Li4Ca3(CO3)5 (C2, monoclinic) by at 0 K, r2SCAN -> largest linear electro-optic coefficient at constant strain 2.08 pm/V, clamped (n³r)_max 8.0 pm/V, maximum ratio of clamped n³r to the dielectric constant in the field direction 1.16 pm/V
Li2MgHfO4 (Imm2, orthorhombic) by at 0 K, r2SCAN -> largest linear electro-optic coefficient at constant strain 5.29 pm/V, clamped (n³r)_max 36.8 pm/V, maximum ratio of clamped n³r to the dielectric constant in the field direction 1.33 pm/V